Computed values

trigonal Sn3Si5C4Ge4 (P3m1, No. 156) by MS2 (remark: doubtful: it includes the strain energy of another functional's geometry) => formation energy per atom 0.53 eV atom⁻¹
Pb3Ge2Se5 (R-3m) by PET-OMat-S (machine-learned potential) => formation energy per atom -0.40 eV atom⁻¹
orthorhombic CrCoB2 (Pmn21, No. 31) by SevenNet-l3i5 (machine-learned potential) => formation energy per atom -0.46 eV atom⁻¹
hexagonal MoReS2Se2 (P-6m2, No. 187) by MACE-MPA-0 (machine-learned potential) (remark: doubtful: it includes the strain energy of another functional's geometry) => formation energy per atom -0.46 eV atom⁻¹
trigonal In4GaAlAs6 (P3m1, No. 156) by GGA-PBEsol => formation energy per atom -0.23 eV atom⁻¹
trigonal In2GaAs3 (P3m1, No. 156) by LDA (remark: doubtful: it includes the strain energy of another functional's geometry) => formation energy per atom -0.22 eV atom⁻¹
tetragonal Nb2WCN2 (I4mm, No. 107) by MS2 (remark: doubtful: it includes the strain energy of another functional's geometry) => formation energy per atom -0.48 eV atom⁻¹
La2YScO6 (Amm2) by r²SCAN (remark: doubtful: it includes the strain energy of another functional's geometry) => formation energy per atom -3.78 eV atom⁻¹
trigonal TaW3S4Se4 (P3m1, No. 156) by PBE+D3(BJ) => formation energy per atom -0.79 eV atom⁻¹
monoclinic Sb4O4SeTe (C2/m, No. 12) by GGA-PBEsol (remark: doubtful: it includes the strain energy of another functional's geometry) => formation energy per atom -0.80 eV atom⁻¹
monoclinic SbB3N4 (Pm, No. 6) by rev-vdW-DF2 => formation energy per atom -0.54 eV atom⁻¹
cubic Fe3GaC (Pm-3m, No. 221) by GGA-PBEsol => formation energy per atom -0.14 eV atom⁻¹